Simulation summary

At the r2SCAN level, CdMg2F6 [P-31m, no. 162] shows an energy of formation of -3.4 eV per atom. At the r2SCAN level, CaLu2O4 [Fd-3m] shows an energy of formation of -3.6 eV per atom. At the rev-vdW-DF2 level, SiH2BrF [Cmc21] shows an energy of formation of -1.0 eV per atom. According to r2SCANh, AlMg3N3 [R3m, no. 160] has an energy of formation of -1.1 eV per atom. At the r2SCAN level, LiGeTaO5 [C2/c] shows an energy of formation of -2.5 eV per atom. According to PBE, ReLi5N4 [Pmmn, no. 59] has an energy of formation of -0.7 eV per atom. According to HSEsol, Tl2CdSiTe4 [I-42m] has an energy of formation of -0.3 eV per atom. According to r2SCAN, SrPt2 [Fd-3m] has an energy of formation of -0.9 eV per atom.